Simulation summary

Crystal & Symmetry & Case & Method & Remark & Result \\
\hline
monoclinic HfO2 & - & nearest-neighbor Ca_{Hf}–V_{O} pair, charge -1, spin 1/2, on the O site with 3 Hf at a mean 2.08 Å, about C1 symmetry, nucleus: O with 3 Hf at 2.06 to 2.11 Å, 2.11 Å from the atom with the most spin & r²SCAN on HSE06 geometries & the sign means little, as η is near 1 & CQ(¹⁷O) -1.18 MHz \\
CH3O* → HCHO* + H* on the Al-terminated NiAl(100) surface & - & - & harmonic transition-state theory on RPBE//rev-vdW-DF2 & - & decadic logarithm of the forward rate coefficient in s⁻¹ at 200 °C -0.6; decadic logarithm of the forward rate coefficient in s⁻¹ at 300 °C 1.7; decadic logarithm of the forward rate coefficient in s⁻¹ at 400 °C 3.3; log10 of the reverse rate constant in s⁻¹ at 300 °C, per site at unit coverages 1.8 \\
a single Ni adatom on Au(100) & - & - & r²SCAN+rVV10 & this method missed its lab check on barriers & ΔE_hop, easy direction 0.963 eV; energy barrier for the exchange mechanism with a surface atom 0.265 eV \\
homogeneous gas reaction in which WHBr4 and BH3 swap ligands to yield WH2Br3 and BH2Br & - & - & transition-state theory with Eckart tunneling on r²SCAN-D4//ωB97X-D3(BJ) (ωB97X-V for some structures) & not checked against measurements; a far lower saddle may exist; overstated, as the saddle lies below the reactants; another path may be far faster; strong spin-orbit coupling is left out & log10 of the high-pressure-limit rate constant (cm³ molecule⁻¹ s⁻¹) at 100 °C -9.7; log10 of the high-pressure-limit rate constant (cm³ molecule⁻¹ s⁻¹) at 200 °C -10.4; log10 of the high-pressure-limit rate constant (cm³ molecule⁻¹ s⁻¹) at 300 °C -10.9; log10 of the high-pressure-limit rate constant (cm³ molecule⁻¹ s⁻¹) at 400 °C -11.2 \\
diamond cubic Si & - & nearest-neighbor Se_{Si}–H_{i} pair, charge 0, spin 1/2, about C3v symmetry, nucleus: Si with 4 Si at 2.36 Å, 5.86 Å from the atom with the most spin, mean of 6 alike & r²SCAN on HSE06 geometries & the cell is far too small for this state & spin-up minus spin-down electron count in the atom's Voronoi cell 0.009 electrons \\
alpha-Al2O3 & R-3c & nearest-neighbor C_{O}–Zr_{Al} pair, charge -1, atom: Al with 1 C at 1.86 Å and 5 O at 1.88 to 2.06 Å, 1.9 Å from the defect & r²SCAN ΔSCF & such values missed their lab check, which had only other elements & Al 2p core-level shift relative to the perfect crystal -1.62 eV; Al 2p initial-state CLS vs. defect-free bulk -1.29 eV; ΔEB(Al 2p) due to final-state effects (vs. the pristine host) -0.33 eV \\
cubic Y2O3 & Ia-3 & Si on Y's site next to interstitial O, in its lowest form at each charge & HSE & the pair may not be bound; not checked against measurements & thermodynamic transition level ε(-1/-3) relative to the valence band maximum at a hydrostatic volumetric strain of -1.5% 5.329 eV; thermodynamic transition level ε(-1/-3) relative to the valence band maximum at a hydrostatic volumetric strain of +1.5% 5.241 eV; charge transition level ε(-1/-3) relative to the VBM at -2% biaxial strain in the (001) plane, most favorable defect orientation 5.309 eV; charge transition level ε(-1/-3) relative to the VBM at +2% biaxial strain in the (001) plane, most favorable defect orientation 5.138 eV; thermodynamic transition level (-1/-3) relative to the valence band maximum, uniaxial stress along [110] giving -1% strain, energetically preferred orientation 5.304 eV; thermodynamic transition level (-1/-3) relative to the valence band maximum, uniaxial stress along [110] giving +1% strain, energetically preferred orientation 5.269 eV \\
amorphous HfO2 on amorphous InGaZnO4 & - & Ga atom (bonded to 5 O at 1.85 to 2.20 Å; 3.3 Å from the defect's centre; 4.1 Å into the amorphous InGaZnO4 from the interface) at interstitial H (charge +1; 6.8 Å into the amorphous InGaZnO4 from the interface) in a stack & HSE & one small model of the interface & ground-state intrinsic atomic orbital (IAO) charge on the gallium atom 1.05 e \\
amorphous indium zinc oxide with an atomic In:Zn ratio of 5:1 & - & O atom (bonded to 3 In and 1 Zn at 1.98 to 2.23 Å), defect-free, quenched sample 4 & LAK on r²SCAN geometries & such values missed their lab check; a learned potential made the glass & C_Q(¹⁷O) -1.99 MHz \\
TaAl3 & I4/mmm & D022 structure, under a constant hydrostatic pressure of 4 GPa, in tension along [100], other stresses relaxed, stress and strain counted from the hydrostatic state & RPBE & past the first instability in r2SCAN & true axial stress σt under 13.8% tensile strain 20.9 GPa; true axial stress σt under 14.4% tensile strain 20.7 GPa; true axial stress σt under 15% tensile strain 19.6 GPa \\
wurtzite GaN & P6_3mc & nearest-neighbor Ge_{Ga}–Mn_{Ga} pair, net spin 4 μB at charge +1 and 5 μB at charge 0 & HSE & such energies were too low in their lab check & photon energy of vertical emission on electron capture at charge +1, if radiative 1.29 eV; vertical optical transition energy for electron ionization at q = 0 2.66 eV; Eem^vert (h⁺ capture, initial q = 0) 0.55 eV; vertical optical transition energy for hole ionization at q = +1 1.93 eV \\
Si0.5Ge0.5(100)-(2×1), with one F on each dimer atom & - & etch step F2(g) → F (on a further Ge) + F (on the site's own Ge), with none of the surface's bonds parted, though Si-Ge is stretched to 2.9 Å (the first reaction of F2 near the Ge-Si dimer bond of (*Ge)2(*SiF)GeF), 1.22 nm² cell & r²SCAN+rVV10 & one random arrangement of the alloy & ZPE correction to the adsorption energy before reaction 0.03 eV \\